First-principles data

r2SCAN predicts that CrIn28Mg3N32 in P3m1 has a static dielectric constant of 14.3.
HSE06 predicts that TaAlSrO5 in C2/c has a static dielectric constant of 19.2.
r2SCAN gives TaAcO4 in C2/c a static dielectric constant of 26.2.
HSE06 gives Sr2ZrSnSi2O10 in Pna21 a static dielectric constant of 11.6.
r2SCAN predicts that TiGa5Sc3ZnO15 in C2/m has a static dielectric constant of 31.3.
r2SCAN gives Ga2Th2O7 in Fd-3m a static dielectric constant of 27.2.
r2SCAN gives Sc2Ag2Ba3O5Te2 in I4/mmm a static dielectric constant of 23.3.
r²SCAN, with HSE06's ε∞ predicts that MoGd2O6 in C2/c has a static dielectric constant of 17.9.